With BEEF-vdW, we obtain for InGeSb (space group P2₁3, #198) a density of states within about 0.4 eV of the Fermi level of 0.570 states/eV per atom.
With HSE, we obtain for SrCaIn2Sn8 (space group C2/m) a density of states within about 0.4 eV of the Fermi level of 0.364 states/eV per atom and an energy of mixing from SrInSn4 and CaInSn4 in the Immm structure of 2.753 meV/atom.
With AM05, we obtain for Sc3Hf2AlRh6 (space group Immm) (-2.4% biaxial strain in the (010) plane) a density of states within about 0.4 eV of the Fermi level of 0.578 states/eV per atom.
With MGGAC, we obtain for Nb₄V₂Cu₃Au (space group Amm2, #38) a density of states within about 0.4 eV of the Fermi level of 0.650 states/eV per atom.
With HSE, we obtain for CdHgBi₂As₂ (space group Pm, #6) a density of states within about 0.4 eV of the Fermi level of 0.287 states/eV per atom and an energy of mixing from HgBiAs and CdBiAs in the P3m1 structure of 6.314 meV/atom.
With mBEEF, we obtain for LaAg3Au (space group Imm2) a density of states within about 0.4 eV of the Fermi level of 0.417 states/eV per atom.
With GGA-PBEsol, we obtain for Pt₃AuAl₈ (space group Pm3̄m, #221) a density of states within about 0.4 eV of the Fermi level of 0.368 states/eV per atom, a shear modulus (Hill average) of 36.31 GPa, a Young's modulus (Hill average) of 99.78 GPa, a highest zone-centre vibration of the computed cell of 330.7 cm⁻¹, a Poisson's ratio (Hill average) of 0.374 and a longitudinal speed of sound in a polycrystal of 4.759 km/s.
With r²SCAN, we obtain for Ti2PSe2 (space group C2/m) a density of states within about 0.4 eV of the Fermi level of 0.373 states/eV per atom.
With WC+SOC, we obtain for fcc platinum a density of states within about 0.4 eV of the Fermi level of 1.440 states/eV per atom.
Calculations on Sr₈RuIr₃ (space group Pm3̄m, #221) with LAK yield a density of states within about 0.4 eV of the Fermi level of 0.761 states/eV per atom.
Calculations on LaCoAgSi2 (space group F222) with r²SCAN yield a density of states within about 0.4 eV of the Fermi level of 0.343 states/eV per atom, a spin polarisation near the Fermi level of -9.36 %, a highest zone-centre vibration of the computed cell of 371.9 cm⁻¹, a largest spin moment on one atom of 1.694 μB and an energy of mixing from LaAg2Si2 and LaCo2Si2 in the I4/mmm structure of 89.41 meV/atom.
Calculations on VNi5 (space group P-1) with LDA (VWN) yield a density of states within about 0.4 eV of the Fermi level of 1.124 states/eV per atom.
With BEEF-vdW, we obtain for Rh₂Co₃ (space group I4/mmm, #139) a density of states within about 0.4 eV of the Fermi level of 1.353 states/eV per atom, a spin polarisation near the Fermi level of -25.83 % and a largest spin moment on one atom of 1.699 μB.
With HISS, we obtain for copper(II) sulphide (CuS) (space group Fm3̄m, #225) a density of states within about 0.4 eV of the Fermi level of 0.428 states/eV per atom and a highest zone-centre vibration of the computed cell of 289.2 cm⁻¹.
With rSCAN, we obtain for germanium carbide (GeC) (space group Ama2, #40) a density of states within about 0.4 eV of the Fermi level of 0.213 states/eV per atom.
Calculations on NbPtS3Se (space group Pm) with r2SCAN+D3(BJ) yield a density of states within about 0.4 eV of the Fermi level of 0.395 states/eV per atom.